HfFe₂Ge (Fm-3m)
functional: PBEsol+DMFT
max. long-lived d moment (PM state): 0.058 μB
largest unscreened (instantaneous) d-shell local moment: 1.615 μB

V₂CrPd (Ama2)
functional: PBEsol+DMFT
max. long-lived d moment (PM state): 0.963 μB
largest unscreened (instantaneous) d-shell local moment: 2.284 μB
quasiparticle mass enhancement 1/Z: 1.595

Fe2CoGe (F-43m)
functional: PBEsol+DMFT
max. long-lived d moment (PM state): 2.489 μB
largest unscreened (instantaneous) d-shell local moment: 2.707 μB

CoCrO₄ (C2/c)
functional: PBEsol+DMFT
max. long-lived d moment (PM state): 2.758 μB
largest unscreened (instantaneous) d-shell local moment: 2.815 μB

LaRhNiGa₂ (P4/nmm)
functional: PBEsol+DMFT
max. long-lived d moment (PM state): 0.048 μB
largest unscreened (instantaneous) d-shell local moment: 1.185 μB
quasiparticle mass enhancement 1/Z: 1.106

K₄MnBr₆ (R-3c)
functional: PBEsol+DMFT
max. long-lived d moment (PM state): 4.879 μB
largest unscreened (instantaneous) d-shell local moment: 4.891 μB

Zr₂Sn₂FeNi (P42₁2)
functional: PBEsol+DMFT
max. long-lived d moment (PM state): 0.580 μB
largest unscreened (instantaneous) d-shell local moment: 1.823 μB
quasiparticle mass enhancement 1/Z: 1.399

CrCo₃(111) surface (Pm-3m), 4.0 Å slab
functional: PBEsol+DMFT
max. long-lived d moment (PM state): 0.830 μB
largest unscreened (instantaneous) d-shell local moment: 2.376 μB
quasiparticle mass enhancement 1/Z: 1.839

φ-AgIn2 (I4/mcm), Cr substituting for In, 1 in 16
functional: PBEsol+DMFT
max. long-lived d moment (PM state): 4.599 μB
largest unscreened (instantaneous) d-shell local moment: 4.648 μB

LaRh₂CoB (P4/mmm)
functional: PBEsol+DMFT
max. long-lived d moment (PM state): 0.780 μB
largest unscreened (instantaneous) d-shell local moment: 1.515 μB

NiAl2O4 (Fd-3m), As substituting for Al, 6.25% As
functional: PBEsol+DMFT
max. long-lived d moment (PM state): 1.922 μB
largest unscreened (instantaneous) d-shell local moment: 1.945 μB

NiAlS₂(110) surface (I-42d), 5.5 Å slab
functional: PBEsol+DMFT
max. long-lived d moment (PM state): 0.878 μB
largest unscreened (instantaneous) d-shell local moment: 1.076 μB

Ti₃C₂N(010) surface (Immm), 4.3 Å slab
functional: PBEsol+DMFT
max. long-lived d moment (PM state): 0.079 μB
largest unscreened (instantaneous) d-shell local moment: 1.485 μB
quasiparticle mass enhancement 1/Z: 1.136

MnNi3 (P63/mmc)
functional: PBEsol+DMFT
max. long-lived d moment (PM state): 3.467 μB
largest unscreened (instantaneous) d-shell local moment: 3.643 μB

KCoCl₃, thin (10-10)-oriented layer, film thickness ~12 Å, plane indexed on the ordered lattice, Na replacing the outermost K atoms
functional: PBEsol+DMFT
max. long-lived d moment (PM state): 2.851 μB
largest unscreened (instantaneous) d-shell local moment: 2.878 μB

NiTaO₄(110) surface (I4₁md), 11.6 Å slab
functional: PBEsol+DMFT
max. long-lived d moment (PM state): 1.025 μB
largest unscreened (instantaneous) d-shell local moment: 1.397 μB